Computed values

## the reaction CH3C(O)CHCCCH* → CH2C(O)CHCCCH* + H* on Rh(100)
harmonic transition-state theory on optB88-vdW//rev-vdW-DF2 results
remark: the same calculation in rev-vdW-DF2 missed its lab check on barriers
log10 of the forward rate constant in s⁻¹ (200 °C): 8.4
log10 of the forward rate constant in s⁻¹ (300 °C): 9.1
log10 of the forward rate constant in s⁻¹ (400 °C): 9.6
log10 of the backward rate constant in s⁻¹ (300 °C, per site at unit coverages): 7.4

## 4H-SiC(000-1), with one H on each top C atom, recoil ejection of Si from the surface, kick along the outward normal to the Si atom, which has 4 Si-C bonds to the surface and lies 1.70 Å below the highest atom, 0.98 nm² cell at 0 K
r²SCAN molecular dynamics results
remark: not checked against measurements
outward kinetic energy left to the Si once it has escaped (estimated after a recoil of 17.81 eV): 0.24 eV
outward kinetic energy left to the Si once it has escaped (estimated after a recoil of 18.79 eV): 1.08 eV

## AlCl3 adsorbed on Al-terminated θ-CuAl2(001) precovered with 3.8 (Cp) per nm², 1.83 nm² cell
rev-vdW-DF2 results
remark: this method missed its lab check on clean surfaces; the surface itself rearranges; the search may have missed a lower arrangement of the layer
adsorption energy (negative if bound): -1.27 eV

## bare TiN(100), surface Ti atom (bonded to 5 N, and to C of the adsorbate; 0.1 Å below the adsorbate-free surface's top heavy atom) beside intact adsorbed CF2, coverage 0.86 per nm²
PBEsol ΔSCF on r²SCAN+rVV10 geometries results
remark: its lab check passed, but had no case like this; its calibration, in a metal, may not carry over
core-level Ti 2p3/2 binding energy (from the Fermi level, calibrated to one measured line): 454.79 eV